Calculated properties

We ran NEVPT2 on trigonal magnesium tantalate (MgTa2O6) (space group P321, no. 150) and found that its Ni(II) ³T2 crystal-field band energy is 1.11 eV, its ³T1(F) crystal-field transition energy of divalent nickel is 1.88 eV and its Ni(II) ³T1(P) d–d band energy is 3.46 eV.